{"compound": "AlBP2", "space_group": "#31", "system": "neutral aluminum self-interstitial, 32 atoms per supercell", "method": "DFT-LDA", "theoretical maximum bandgap in the neighbourhood of the Fermi energy [eV]": 0.328, "theoretical E_gap (HOMO-LUMO) [eV]": 0.000}
{"compound": "intermetallic Cr3Rh4", "space_group": "#139", "method": "HSE06 hybrid DFT", "remark": "doubtful: it includes the strain energy of another functional's geometry", "formation energy [eV atom⁻¹]": 0.5}
{"compound": "intermetallic Ba2Mg4InGa3", "space_group": "#115", "system": "substitutional cadmium impurity at the magnesium site (site 2 of 3), 1 in every 16 substituted", "method": "DFT (PBEsol)", "mean density of states in a window of roughly ±0.4 eV centred on EF [states/eV per atom]": 0.632}
{"compound": "titanium manganese oxide (TiMn2O6)", "space_group": "#162", "method": "PBEsol+DMFT", "remark": "not the ground state", "theoretical electronic band gap [eV]": 2.0}
{"compound": "Ti6Ir7Al16", "space_group": "Fm-3m", "method": "optB88-vdW", "remark": "doubtful", "mean density of states in a window of roughly ±0.4 eV centred on EF [states/eV per atom]": 0.532}
{"compound": "Hf2CS", "space_group": "#160", "method": "r2SCAN meta-GGA", "mean density of states in a window of roughly ±0.4 eV centred on EF [states/eV per atom]": 0.141}
{"compound": "Ga2S2Te", "space_group": "#109", "method": "HSEsol", "theoretical maximum bandgap in the neighbourhood of the Fermi energy [eV]": 3.009, "theoretical E_gap (HOMO-LUMO) [eV]": 3.009}
{"compound": "Cs2SnCl6", "space_group": "P-3m1", "system": "neutral Sn interstitial, 27-atom cell", "method": "r2SCAN+D3(BJ)", "theoretical maximum bandgap in the neighbourhood of the Fermi energy [eV]": 2.164, "theoretical E_gap (HOMO-LUMO) [eV]": 2.164, "observed": "undoped Cs2SnCl6 (vacancy-ordered double perovskite, Fm-3m): band gap 3.9 eV"}
{"compound": "diindium trisulfide", "space_group": "#8", "system": "neutral indium vacancy, 35 atoms per supercell", "method": "DFT (PBEsol)", "total spin magnetic moment of the cell [Bohr magnetons]": 1, "maximum atom-resolved spin moment [Bohr magnetons]": 0.314}
{"compound": "Fe11Si5", "space_group": "Pm-3m", "system": "Ge substituting for Fe (next to 8 Fe), 1 in 22", "method": "DFT (PBEsol)", "a [Å]": 5.510, "average distance from the impurity site to the 8 nearest atoms [Å]": 2.384, "lattice volume change on a per-atom basis [%]": 0.433}
{"compound": "tantalum ruthenium germanide (TaRu2Ge)", "space_group": "#139", "system": "(100) face, 10.3 Å slab", "method": "BEEF-vdW", "remark": "doubtful: it includes the strain energy of another functional's geometry", "surface energy γ [J/m^2]": 2.2}
{"compound": "Cd4AsSe2I", "space_group": "#82", "method": "DFT (PBEsol)", "average electron effective mass [m₀]": 0.05}